Computed values

Compound, System, Functional, Remark, Electric quadrupole coupling constant C_Q of the O-17 nucleus [MHz], η_Q
amorphous InGaZnO4, "O atom (bonded to 1 In and 2 Ga; 3.39 Å from the defect) at interstitial H (charge -1; as a hydroxyl; nearest metals Ga at 2.2 Å, Ga at 2.5 Å, Ga at 2.7 Å, Zn at 2.8 Å and In at 3.0 Å)", DFT (r2SCAN), "such values missed their lab check; a learned potential made the glass; metals trap two of the electrons, and in HSE06 such forms are almost never as stable as charge +1; includes a lasting rearrangement of the glass", 4.97, 0.33